Simulation summary

gas-phase reaction Zn(allyl)Me → ZnMe + allyl / PBE0-D3(BJ) / shortest Zn-C separation between the reactant's central atom and its leaving ligand: 1.949 Å / r_max(Zn–C), leaving ligand, reactant: 3.700 Å / sum of Wiberg-Mayer bond orders to the leaving ligand: 0.54 / relaxed force constant of the cleaved bond, before cleavage: 208 N/m / net charge on the dissociating ligand in the undissociated reactant from Bader analysis: -0.43 e / D_e (frozen fragment geometries): 299 kJ mol⁻¹
gas-phase reaction Zn(C5Me5)2 → Zn(C5Me5) + C5Me5 / PBE0-D3(BJ) / shortest Zn-C separation between the reactant's central atom and its leaving ligand: 1.982 Å / r_max(Zn–C), leaving ligand, reactant: 3.256 Å / sum of Wiberg-Mayer bond orders to the leaving ligand: 0.65 / relaxed force constant of the cleaved bond, before cleavage: 184 N/m / net charge on the dissociating ligand in the undissociated reactant from Bader analysis: -0.43 e / D_e (frozen fragment geometries): 279 kJ mol⁻¹